methylated amorphous SiO2 with 2.8 Si-CH3/nm² and 1.4 OH/nm² (model of SiOCH), reaction O-H* + Si3H8 → O-SiH(SiH3)2* + H2, 1.45 nm² periodic slab model by r²SCAN+rVV10 (remark: this method missed its lab check on barriers; one patch of a glass that a learned potential made; the slab may have a lower form) → activation energy Ea referenced to the adsorbed state 1.59 eV, transition-state energy relative to the separated reactants 1.11 eV
bare Si(001)-(2×1) surface, biaxial strain +1.5%, reaction BH3(g) → BH2* + H* (dissociative adsorption) at the two atoms of one dimer (bare Si and bare Si), 2.44 nm² simulation cell by HSE06-D3(BJ)//r²SCAN+rVV10 (remark: r2SCAN+rVV10 missed its lab check on barriers) → Ea (relative to the adsorbed state) 0.08 eV, transition-state energy relative to the separated reactants -2.09 eV, reverse barrier 0.02 eV